formula  case  method  Wiberg bond index of the Ga–N bond to the leaving group  IAO partial charge of the central Ga [e]  IAO charge on the leaving N [e]
intermediate IM2 in the Ga-N bond-breaking reaction of HF₂⁻(aq) with the GaN model cluster GaCl₂(H₂O)-NHGa(OH)₂(H₂O)  3 further explicit waters, etchant at 1 mol/L, a path on which the metal first binds the new group; at this point: with the bond whole and a new group other than water on the metal  ωB97M-V/SMD//B3LYP-D4  0.49  1.07  -0.94
the transition state in the aqueous cleavage of the Ga-N bond of GaF2(H2O)-NHGa(OH)2(H2O) (a cluster model of GaN) by acid hydrolysis with H3O⁺  3 further explicit waters, etchant at 1 mol/L, hydrolysis; at this point: Ga-N breaks and H transfer  ωB97M-V/SMD//B3LYP-D4  0.12  1.42  -0.99